Computed values

| compound | symmetry | system | functional | remark | result | measured |
|---|---|---|---|---|---|---|
| Al2CO | P-6m2 | - | HSE06@PBE | - | computed smallest direct gap 2.826 eV | - |
| Ti2TaAl3 | Pmmm | (110) surface, 9.2-Å-thick slab | EAM (force field) | - | surface energy 1.10 J/m2 | - |
| KNdO2 | R-3m | - | DFT-PBE | - | volume 17.8 Å³/atom | - |
| yellow TlI | - | two-dimensional crystal, 2 layers thick | r2SCAN+rVV10 | - | electron affinity 2.62 eV | TlI (Cmcm): electron affinity = 3 eV (p-type) |
| SiGe5C6 | P31m | - | DFT-PBEsol | - | density 5.521 g/cm³; mean distance to the nearest neighbour 1.936 Å; lattice constant a 5.532 Å; lattice constant c 5.257 Å; mean distance from Si to its 4 nearest neighbours 1.893 Å; mean distance from Ge to its 4 nearest neighbours 1.975 Å | - |
| In2Si2O7 | C2/m | (110) surface, 5.2 Å film | SevenNet-l3i5 (machine-learned potential) | - | surface energy 0.84 J/m2 | - |
| ordered Ba0.75Sr0.25Si2 | R32 | neutral Si vacancy (V_Si) (site 1 of 2), 24 atoms per supercell | PBE+D3(BJ) | - | net spin moment of the cell 0.008 μB; largest spin moment on one atom 0.001 μB | - |
| hexagonal Laves phase Be2Mo | - | neutral Mo-on-Be antisite (Mo_Be) (site 1 of 2), 36 atoms per supercell | DFT-PBEsol | - | largest shift of a host atom 0.126 Å | - |
| ordered Sn0.5Si0.5O2 | Cmmm | neutral Si vacancy (V_Si), biaxially strained by +2% in the (001) plane (tetragonal {001}), cell of 24 atoms | DFT-PBEsol | - | net spin moment of the cell 3.969 μB; largest spin moment on one atom 0.493 μB | - |
| ordered Sn1.5Ge0.5C | P63mc | Ga-on-Sn substitution (Ga_Sn) (next to 4 C), 16.7% Ga substitution | DFT-r2SCAN | - | density of states within about 0.4 eV of the Fermi level 0.119 states/eV per atom | - |
| ordered In0.75Ga0.25Te0.5Se0.5 | P3m1 | Hg-on-In substitution (Hg_In) (site 1 of 3), 16.7% Hg substitution | DFT-PBE | - | computed gap between filled and empty levels 0.000 eV | - |
| ordered Mg0.5Zn0.5Se | P3m1 | neutral Mg vacancy (V_Mg) (site 3 of 3), 36 atoms per supercell | DFT-PBE | doubtful: the moment doesn't fit the electron count, so bands are partly filled on this k-mesh | net spin moment of the cell 1.752 μB; largest spin moment on one atom 0.268 μB | - |
| WSi2 | - | (0001)-oriented film, thickness of about 9 Å, with substitution of the outermost Si by Cu | DFT-r2SCAN | - | density of states within about 0.2 eV of the Fermi level 0.671 states/eV per atom | - |
| Na2SrCdSb2 | Pmc21 | neutral Cd-on-Sr antisite (Cd_Sr), 24-atom simulation cell, with respect to the elemental phases | AM05 | doubtful: it includes the strain energy of another functional's geometry | formation energy 2.49 eV | - |
| Ru3Ir | Imm2 | (100) surface, 8.1-Å-thick slab | DFT-PBEsol | - | surface energy 3.89 J/m2 | - |
| Fe2Ni3 | R-3m | (10-11) surface, 6.4 Å film | DFT-PBEsol | - | net magnetic moment 1.49 μB/atom | - |